Computed values

Within MACE-MPA-0 (machine-learned potential), Ti2W7 [P-3m1, #164] is found to have a c44 of 128.2 GPa, a Poisson's ratio (Voigt–Reuss–Hill average) of 0.322, an aggregate compressional wave velocity V_P of 5.354 km/s, a v_t (polycrystal) of 2.744 km/s and an elastic Debye temperature θ_D of 362.5 K. Within GGA-PBEsol, HgCd4Se5 [R3m, #160] is found to have a c44 of 13.10 GPa, a Poisson's ratio (Voigt–Reuss–Hill average) of 0.367, an aggregate compressional wave velocity V_P of 3.425 km/s, a v_t (polycrystal) of 1.568 km/s and an elastic Debye temperature θ_D of 172.7 K. YHfGe [P4/nmm] was studied in PET-OMAD-S (machine-learned potential), where its c44 equals 45.88 GPa, its Poisson's ratio (Voigt–Reuss–Hill average) equals 0.270, its aggregate compressional wave velocity V_P equals 4.158 km/s, its v_t (polycrystal) equals 2.334 km/s and its elastic Debye temperature θ_D equals 275.7 K. ZrAgZn2 [Fm-3m, #225] was studied in optB88-vdW, where its c44 equals 63.86 GPa, its Poisson's ratio (Voigt–Reuss–Hill average) equals 0.333, its aggregate compressional wave velocity V_P equals 4.477 km/s, its v_t (polycrystal) equals 2.241 km/s and its elastic Debye temperature θ_D equals 293.1 K.